PBEsol on r2SCAN geometries predicts that P at an Mo site in a-Mo2C (average over sites) (remark: not checked against measurements; a learned potential made the glass; some hops end in hardly any well; some hops don't start from their lowest state; sites were chosen for an easy hop of the host's atom) has a hopping barrier to a neighbouring vacant Mo site of 0.98 eV.